According to r2SCAN, Pd₄In₃Sn in Im3̄m, No. 229 has a tin 5s occupation number per atom of 1.3, a band center ε_5s − EF of occupied Sn states of -8.12 eV, a tin 5p occupation number per atom of 2.6 and a band center ε_5p − EF of occupied Sn states of -4.01 eV. According to r2SCAN, Mn2Fe2Co2GaAl in P-4m2 has a gallium 4s occupation number per atom of 1.3, a band center ε_4s − EF of occupied Ga states of -7.75 eV, a gallium 4p occupation number per atom of 2.9, a band center ε_4p − EF of occupied Ga states of -3.89 eV, an aluminum 3p occupation number per atom of 2.8 and a band center ε_3p − EF of occupied Al states of -3.77 eV. At the r2SCAN+rVV10 level, C₁₂H₁₆MoO₆S₄ in P1̄, No. 2 shows an oxygen 2p occupation number per atom of 4.6, a DOS-weighted average of E − E_VBM over occupied O 2p states of -4.50 eV, a sulfur 3p occupation number per atom of 2.9 and a DOS-weighted average of E − E_VBM over occupied S 3p states of -3.51 eV. According to r2SCAN, Sc3Ir2Ag in P4/mmm has a scandium 3d occupation number per atom of 1.9, a band center ε_3d − EF of occupied Sc states of -2.73 eV, an iridium 5d occupation number per atom of 8.1, a band center ε_5d − EF of occupied Ir states of -3.19 eV, a silver 4d occupation number per atom of 9.8 and a band center ε_4d − EF of occupied Ag states of -5.33 eV. According to r2SCAN, MnPdPt₄As in P4/mmm, No. 123 has a manganese 3d occupation number per atom of 5.4, a band center ε_3d − EF of occupied Mn states of -2.83 eV, a palladium 4d occupation number per atom of 9.3, a band center ε_4d − EF of occupied Pd states of -2.85 eV, a platinum 5d occupation number per atom of 9.0 and a band center ε_5d − EF of occupied Pt states of -3.29 eV. According to r2SCAN, LaMg2GeN in Cmcm has a germanium 4p occupation number per atom of 4.2, a band center ε_4p − EF of occupied Ge states of -2.46 eV, a nitrogen 2p occupation number per atom of 4.4 and a band center ε_2p − EF of occupied N states of -3.04 eV. According to r2SCAN+rVV10, MnAu₃Te₄ in P4̄3m, No. 215 has a manganese 3d occupation number per atom of 5.4, a band center ε_3d − EF of occupied Mn states of -3.26 eV, a gold 5d occupation number per atom of 9.6, a band center ε_5d − EF of occupied Au states of -4.61 eV, a tellurium 5s occupation number per atom of 1.9 and a band center ε_5s − EF of occupied Te states of -11.43 eV. At the r2SCAN level, Ba₈RhPt₂Ag in P2/m, No. 10 shows a barium 5p occupation number per atom of 6.0, a band center ε_5p − EF of occupied Ba states of -14.16 eV, a rhodium 4d occupation number per atom of 9.1, a band center ε_4d − EF of occupied Rh states of -1.64 eV, a platinum 5d occupation number per atom of 9.5 and a band center ε_5d − EF of occupied Pt states of -2.88 eV. At the r2SCAN level, CeThTiN₄ in Cmcm, No. 63 shows a thorium 5f occupation number per atom of 0.6, a DOS-weighted average of E − E_VBM over occupied Th 5f states of -2.03 eV, a titanium 3d occupation number per atom of 2.1, a DOS-weighted average of E − E_VBM over occupied Ti 3d states of -3.40 eV, a nitrogen 2p occupation number per atom of 4.0 and a DOS-weighted average of E − E_VBM over occupied N 2p states of -2.60 eV. At the r2SCAN level, Ba2Pt6SnP in C2/m shows a barium 5p occupation number per atom of 6.0, a band center ε_5p − EF of occupied Ba states of -13.46 eV, a platinum 5d occupation number per atom of 9.1, a band center ε_5d − EF of occupied Pt states of -3.21 eV, a tin 5s occupation number per atom of 1.4 and a band center ε_5s − EF of occupied Sn states of -8.57 eV. According to r2SCAN+U, BaPuBr₆ in R3̄, No. 148 has a barium 5p occupation number per atom of 6.0, a DOS-weighted average of E − E_VBM over occupied Ba 5p states of -11.48 eV, a plutonium 6d occupation number per atom of 2.3, a plutonium 5f occupation number per atom of 4.9, a DOS-weighted average of E − E_VBM over occupied Pu 5f states of -1.71 eV and a bromine 4p occupation number per atom of 5.4. At the r2SCAN+rVV10 level, C₁₂N₂Br₂F₈ in P2₁/c, No. 14 shows a fluorine 2p occupation number per atom of 5.2 and a DOS-weighted average of E − E_VBM over occupied F 2p states of -6.36 eV. According to r2SCAN, Ca₈Rh₃Ag₂ in Cmmm, No. 65 has a rhodium 4d occupation number per atom of 9.1, a band center ε_4d − EF of occupied Rh states of -1.63 eV, a silver 4d occupation number per atom of 9.9 and a band center ε_4d − EF of occupied Ag states of -5.20 eV. According to r2SCAN, Ni₂PtZn in P4/mmm, No. 123 has a nickel 3d occupation number per atom of 8.9, a band center ε_3d − EF of occupied Ni states of -1.72 eV, a platinum 5d occupation number per atom of 9.2, a band center ε_5d − EF of occupied Pt states of -3.65 eV, a zinc 3d occupation number per atom of 10 and a band center ε_3d − EF of occupied Zn states of -7.28 eV. According to r2SCAN, CaCoGa in P4/nmm, No. 129 has a cobalt 3d occupation number per atom of 7.9, a band center ε_3d − EF of occupied Co states of -2.18 eV, a gallium 4s occupation number per atom of 1.5, a band center ε_4s − EF of occupied Ga states of -6.55 eV, a gallium 4p occupation number per atom of 3.0 and a band center ε_4p − EF of occupied Ga states of -2.23 eV. At the r2SCAN+rVV10 level, C₁₁H₁₀Cl₂N₂NiO in P1̄, No. 2 shows a nitrogen 2p occupation number per atom of 3.5, a DOS-weighted average of E − E_VBM over occupied N 2p states of -5.26 eV, a hydrogen 1s occupation number per atom of 0.7, a DOS-weighted average of E − E_VBM over occupied H 1s states of -6.45 eV, a nickel 3d occupation number per atom of 8.3 and a DOS-weighted average of E − E_VBM over occupied Ni 3d states of -2.22 eV. According to r2SCAN, MgIrGa₄ in Pmma, No. 51 has an iridium 5d occupation number per atom of 8.1, a band center ε_5d − EF of occupied Ir states of -3.53 eV, a gallium 4s occupation number per atom of 1.1, a band center ε_4s − EF of occupied Ga states of -6.74 eV, a gallium 4p occupation number per atom of 2.3 and a band center ε_4p − EF of occupied Ga states of -3.98 eV. At the r2SCAN level, V₆ZnGa₂ in P1̄, No. 2 shows a gallium 4p occupation number per atom of 2.6 and a band center ε_4p − EF of occupied Ga states of -3.54 eV. According to r2SCAN, Y₂Ru₅SnB₂ in P4/mbm, No. 127 has an yttrium 4d occupation number per atom of 2.0, a band center ε_4d − EF of occupied Y states of -2.44 eV, a ruthenium 4d occupation number per atom of 7.4, a band center ε_4d − EF of occupied Ru states of -2.11 eV, a tin 5s occupation number per atom of 1.2 and a band center ε_5s − EF of occupied Sn states of -8.20 eV. According to r2SCAN, V4CoRu5 in P4/mmm has a vanadium 3d occupation number per atom of 3.8, a band center ε_3d − EF of occupied V states of -2.78 eV, a cobalt 3d occupation number per atom of 7.6, a band center ε_3d − EF of occupied Co states of -2.94 eV, a ruthenium 4d occupation number per atom of 7.3 and a band center ε_4d − EF of occupied Ru states of -3.43 eV. According to r2SCAN+rVV10, C₆H₁₅BrN₃NaO₃ in P31c, No. 159 has a hydrogen 1s occupation number per atom of 0.6, a DOS-weighted average of E − E_VBM over occupied H 1s states of -5.36 eV, a bromine 4p occupation number per atom of 5.6 and a DOS-weighted average of E − E_VBM over occupied Br 4p states of -0.90 eV. According to r2SCAN+rVV10, LaZnAsSe in R3̄m, No. 166 has a lanthanum 5d occupation number per atom of 1.9, a lanthanum 4f occupation number per atom of 0.2, a DOS-weighted average of E − E_VBM over occupied La 4f states of -1.18 eV, a zinc 3d occupation number per atom of 10, a DOS-weighted average of E − E_VBM over occupied Zn 3d states of -7.09 eV and an arsenic 4s occupation number per atom of 1.7. According to r2SCAN, CaFe₄Sn₆ in I4̄2m, No. 121 has an iron 3d occupation number per atom of 6.9, a band center ε_3d − EF of occupied Fe states of -2.64 eV, a tin 5s occupation number per atom of 1.6, a band center ε_5s − EF of occupied Sn states of -7.58 eV, a tin 5p occupation number per atom of 2.8 and a band center ε_5p − EF of occupied Sn states of -3.38 eV. At the r2SCAN level, Sc₃AsP₂ in Pnma, No. 62 shows a scandium 3d occupation number per atom of 1.8, an arsenic 4s occupation number per atom of 1.6, a band center ε_4s − EF of occupied As states of -10.70 eV, an arsenic 4p occupation number per atom of 4.0, a band center ε_4p − EF of occupied As states of -2.58 eV and a phosphorus 3p occupation number per atom of 4.1.